Formula, Space group, System, Method, Remark, Result
orthorhombic MgAgAl, Cmcm, -, PBEsol, -, electrical resistivity at 300 K 11.5 μΩ·cm
rhombohedral GaAl3BAs5, R3m, "+1.5% biaxial strain in the (0001) plane, other dimensions held", PET-MAD-S 1.6 (machine-learned potential), without LO-TO splitting, ω_max(Γ) 610 cm^-1
monoclinic Cu2CdIn2Se3S2, Cm, -, BLYP, doubtful: the gap is so narrow that the bands may be crossed or inverted, calculated minimum vertical band gap 0.063 eV
delafossite LaCuO2, R-3m, "+2.4% biaxial strain in the (0001) plane, other dimensions held", HSE06, -, calculated minimum vertical band gap 3.909 eV; strain energy Es 14.39 meV per atom; average of the two in-plane principal stresses (tension taken as positive) 5.043 GPa